Computed values

Task: estimate the r2SCAN+D4+SOC result for Ba<sub>2</sub>SrSi<sub>6</sub> [C2/m, No. 12].
Answer: DOS near E<sub>F</sub> (about ±0.2 eV) 0.243 states/eV per atom

Task: estimate the r2SCAN+rVV10 result for a (010)-oriented surface of Pt<sub>3</sub>Se<sub>4</sub>Te<sub>2</sub> [C2/m, No. 12] (5.8 Å thin film).
Answer: work function φ 5.52 eV